Task: estimate the PBE+D3(BJ) result for a two-dimensional crystal of PtSe₂ (2L, parallel, top-layer Se over bottom-layer Pt).
Answer: ionization energy 5.1 eV